{"compound": "magnesium oxide", "space_group": "Fm3̄m, no. 225", "system": "H-Al pair (Hᵢ–Al(Mg)), charge +1, spin 1/2, about Cs symmetry, nucleus: Mg with 1 H at 1.84 Å and 6 O at 2.03 to 2.43 Å, 1.84 Å from the atom with the most spin", "method": "DFT-HSE06", "remark": "this charge is never the stable one; the isotropic part lacks core polarization", "isotropic hyperfine constant a(²⁵Mg) [MHz]": -0.89, "²⁵Mg axial hyperfine parameter b (A∥ = a + 2b) [MHz]": -0.97}
{"compound": "niobium disilicide", "space_group": "P6₂22, no. 180", "system": "C40-type structure, fully relaxed shear deformation in the (112̄0)[0001] system", "method": "DFT-r2SCAN", "remark": "past the first instability in r2SCAN", "shear stress (true) at 21% applied shear strain [GPa]": 24.0, "shear stress (true) at 21.9% applied shear strain [GPa]": 23.9, "shear stress (true) at 22.8% applied shear strain [GPa]": 9.80, "shear stress (true) at 24.5% applied shear strain [GPa]": 7.80}
{"compound": "attack of HF(aq) that breaks the Si–N bond of SiF₃-NHSi(NH₂)₃ (a cluster representing silicon nitride)", "system": "associative pathway, 3 additional explicit waters, etchant concentration 1 mol/L", "method": "LC-ωPBE-D3(BJ)/SMD//B3LYP-D4", "remark": "this method missed its lab check", "free energy of adduct intermediate IM3 with respect to the isolated reactants at 25 °C [kJ/mol]": -69.9, "ΔG‡ of TS4 (Si–N bond scission) measured from the separated reactants at 25 °C [kJ/mol]": -55.9, "Gibbs energy ΔG of the post-reactive complex relative to the reactants at infinite separation (25 °C) [kJ/mol]": -66.9}
{"compound": "amorphous indium gallium zinc oxide with an atomic ratio of In:Ga:Zn = 2:1:2", "system": "O atom (bonded to 3 In; 2.63 Å from the defect) at interstitial H (charge -1; as H on metal; nearest metals Zn at 1.6 Å, In at 2.1 Å, In at 2.6 Å, In at 3.0 Å and In at 3.4 Å)", "method": "HSE06 on r2SCAN geometries", "remark": "such values missed their lab check; a learned potential made the glass; usually not the lowest form at this charge", "C_Q (e²qQ/h) of ¹⁷O [MHz]": 5.19}